DFT results

formula	symmetry	system	method	strain energy [meV atom⁻¹]	uniaxial stress σ (positive in tension) [GPa]
In<sub>6</sub>SbAs<sub>5</sub>	P3m1	-2% axial strain in the [0001] direction	DFT-r2SCAN	3.387	-1.806
PtPdSe<sub>3</sub>S	P2<sub>1</sub>	uniaxial ε_[010] = +3%, ε<sub>⊥</sub> = 0	rev-vdW-DF2	8.584	4.250